Crystal & Case & Theory & Remark & Core-level Ga 2p binding-energy shift (relative to its element's mean in the defect-free film) [eV] \\
\hline
reduced-density amorphous InGaZnO4 (ρ = 5.53 g cm⁻³) & Ga atom (neighbours O at 1.83, 1.83 and 1.86 Å; H at 1.67 Å; nearest metal In at 3.03 Å; 1.67 Å from the defect) at an O vacancy holding two H (charge +2; as one H on metal and a hydroxyl; the missing O was bonded to 2 In, 1 Ga and 1 Zn; nearest metals Ga at 1.7 Å, Zn at 2.0 Å, In at 2.6 Å, In at 2.9 Å and Ga at 3.1 Å) & LAK ΔSCF on r2SCAN geometries & not checked against measurements; a learned potential made the glass; without the cell's charged background, about 0.2 eV higher per unit of positive charge & 0.56 \\